β-Ga2O3 (C2/m), Ni on Ga's site, charge -1, spin 1, on the Ga site with 6 O at a mean 2.00 Å, about Cs symmetry by r²SCAN on HSE06 geometries => total spin population on the Ga atoms 0.02 electrons, total spin population on the Ni atoms 1.69 electrons, total spin population on the O atoms 0.29 electrons
InGaZnO4 (P2/m), W on In's site next to a vacancy of In, Ga and Zn ordered in rows, charge +2, spin 1, on the In site with 6 O at a mean 2.19 Å and the In site with 6 O at a mean 2.19 Å, about C2 symmetry by HSE06 => total spin population on the Ga atoms 0.00 electrons, total spin population on the In atoms -0.02 electrons, total spin population on the O atoms 2.00 electrons, total spin population on the W atoms 0.00 electrons, total spin population on the Zn atoms 0.02 electrons
alpha-gallium nitride, Ga_i defect, charge state +2, total spin 1/2, approximate point group C3v by HSE06 => total spin population on the Ga atoms 0.46 electrons, total spin population on the N atoms 0.54 electrons
cubic gallium phosphide, P_i defect, q = 0, S = 1/2, approximate Cs symmetry by HSE06 => total spin population on the Ga atoms 0.13 electrons, total spin population on the P atoms 0.87 electrons
alpha-quartz SiO2 (P3221), Ga on Si's site next to N on O's site, charge 0, spin 1, about C1 symmetry by r²SCAN on HSE06 geometries => total spin population on the Ga atoms -0.01 electrons, total spin population on the N atoms 1.78 electrons, total spin population on the O atoms 0.22 electrons, total spin population on the Si atoms 0.01 electrons